DFT results

According to PBEsol (partly with r²SCAN force constants) + T-matrix and Boltzmann transport, P_Al in AlN (neutral, 1e20 defects/cm³, 300 K, relaxation-time approximation) (remark: the same calculation in r2SCAN missed its lab check) has a frequency up to which the spectral thermal conductivity integrates to 50% of κ_lat of 4.9 THz and a phonon mean-free-path threshold below which 50% of heat conduction occurs of 120 nm.

At the HSE06 (partly with r²SCAN force constants) + T-matrix and Boltzmann transport level, Ga_C in 4H-SiC [P6₃mc] (4H polytype, hexagonal (h) C site, charge +1, 2 unpaired electrons, no free-carrier scattering, 1e20 defects/cm³, 300 K, relaxation-time approximation) (remark: the same calculation in r2SCAN missed its lab check on dopants that give free carriers; the defect's scattering is probably a little low; leaves out scattering by the defect's spin or reorientation; from a small supercell, whose images affect the defect strongly) shows a frequency up to which the spectral thermal conductivity integrates to 50% of κ_lat of 2.2 THz and a phonon mean-free-path threshold below which 50% of heat conduction occurs of 1700 nm.